Simulation summary

- am-InGaZnO4, In atom (bonded to 6 O; 3.05 Å from the defect) at interstitial H (charge -1; as a hydroxyl; nearest metals Ga at 2.7 Å, In at 2.8 Å, In at 2.8 Å, Zn at 2.9 Å and In at 2.9 Å): HSE06 on r2SCAN geometries (remark: such values missed their lab check, which had only other elements; a learned potential made the glass; it may ionize in a larger cell; metals trap two of the electrons, and in HSE06 such forms are almost never as stable as charge +1; the sign means little, as η is near 1) ¹¹⁵In NMR quadrupolar coupling parameter C_Q 175 MHz